Calculations on Pt-site Nb in 1T-platinum ditelluride (5.56% Nb) with DFT-LDA yield a D(E) averaged from about 0.4 eV below to about 0.4 eV above E_F of 0.454 states/eV per atom.
With BEEF-vdW, we obtain for Ag₂KFrTe₂ (space group P-3m1) a theoretical largest energy gap near the Fermi level of 0.520 eV and a theoretical occupied-unoccupied gap of 0.520 eV.
Calculations on a (100) slab of IrY₂Si₂ (about 13 Å thick (on the ordered crystal's own axes), with Lu for the outermost Y) with HSE06 hybrid DFT yield a theoretical VBM–CBM gap of 0.00 eV.
Calculations on neutral antisite Co on the Ge sublattice in AlCo₆Ge (space group P4/mmm) (32-atom cell) with DFT (PBEsol) yield a D(E) averaged from about 0.4 eV below to about 0.4 eV above E_F of 1.233 states/eV per atom, a DOS spin polarization near E_F of -65.28 %, a total spin moment per cell of 33.98 Bohr magnetons and a maximum site-projected spin moment of 1.714 Bohr magnetons.